wurtzite-type GaN with zinc substituted on 25% and germanium on 25% of the cation sites, stress-free, one quasi-random Ga24Zn12Ge12N48 cell, single domain / DFT (LDA) (remark: not checked against measurements) / piezoelectric constant e33: 0.72 C/m² / piezoelectric constant e31: -0.42 C/m² / piezoelectric constant e15: -0.30 C/m² / piezoelectric constant e31,f of a clamped film: -0.61 C/m²
polar orthorhombic ZrO2 (space group Pca2_1) with 6.25% of the cations replaced by Y and 3.12% of the anions replaced by H, stress-free, one quasi-random Zr30Y2O62H2 cell, single domain, axis 1 the long one and 3 along the polarization as counted from fluorite / hybrid DFT (HSE06) (remark: not checked against measurements) / piezoelectric constant e33: -1.26 C/m² / piezoelectric constant e31: -1.75 C/m² / piezoelectric constant e32: -1.68 C/m² / piezoelectric constant e15: -0.27 C/m² / piezoelectric constant e24: 0.60 C/m²
polar orthorhombic (Pca21) Hf0.5Zr0.5O2 with La on 3.12% of the cation sites and P on 3.12% of the cation sites, stress-free, one quasi-random Hf15Zr15LaPO64 cell, single domain, axis 1 the long one and 3 along the polarization as counted from fluorite / DFT (PBEsol) (remark: not checked against measurements) / piezoelectric constant e33: -1.24 C/m² / piezoelectric constant e31: -1.56 C/m² / piezoelectric constant e32: -1.40 C/m² / piezoelectric constant e15: -0.14 C/m² / piezoelectric constant e24: 0.73 C/m²
polar orthorhombic (Pca21) Hf0.5Zr0.5O2 with La on 6.25% of the cation sites, Gd on 6.25% of the cation sites and compensating vacancies on 3.12% of the O sites, stress-free, one quasi-random Hf14Zr14La2Gd2O62 cell, single domain, axis 1 the long one and 3 along the polarization as counted from fluorite / DFT (PBEsol) (remark: not checked against measurements) / piezoelectric constant e33: -0.90 C/m² / piezoelectric constant e31: -0.48 C/m² / piezoelectric constant e32: -0.97 C/m² / piezoelectric constant e15: 0.14 C/m² / piezoelectric constant e24: 0.73 C/m²
Hf0.25Zr0.75O2:Ga (Pca2₁, 6.25% cation-site substitution, 1.56% of O sites vacant for charge balance), stress-free, one quasi-random Zr23Hf7Ga2O63 cell, single domain, axis 1 the long one and 3 along the polarization as counted from fluorite / r²SCAN+rVV10 (remark: not checked against measurements) / piezoelectric constant e33: -1.25 C/m² / piezoelectric constant e31: -1.35 C/m² / piezoelectric constant e32: -1.76 C/m² / piezoelectric constant e15: -0.21 C/m² / piezoelectric constant e24: 0.96 C/m²
polar orthorhombic (Pca21) ZrO2 with Ca on 6.25% of the cation sites and compensating vacancies on 3.12% of the O sites, (111) film at 0% biaxial strain, one quasi-random Zr30Ca2O62 cell, single domain, axis 1 the long one and 3 along the polarization as counted from fluorite / DFT (r2SCAN) (remark: not checked against measurements; the polar phase is strongly distorted) / piezoelectric constant e33: 0.27 C/m² / piezoelectric constant e31: 0.66 C/m² / piezoelectric constant e32: -1.14 C/m² / piezoelectric constant e15: 0.14 C/m² / piezoelectric constant e24: 0.86 C/m²
wurtzite-type GaN with lithium substituted on 16.7% and tantalum on 16.7% of the cation sites, stress-free, one quasi-random Ga32Li8Ta8N48 cell, single domain / DFT (r2SCAN) (remark: not checked against measurements; functionals disagree widely) / piezoelectric constant e33: 0.84 C/m²
wurtzite ZnS with 4.17% Cd on the cation sublattice, stress-free, one quasi-random Zn46Cd2S48 cell, single domain / DFT (r2SCAN) (remark: not checked against measurements) / piezoelectric constant e33: 0.18 C/m² / piezoelectric constant e31: -0.15 C/m² / piezoelectric constant e15: -0.11 C/m² / piezoelectric constant e31,f of a clamped film: -0.21 C/m²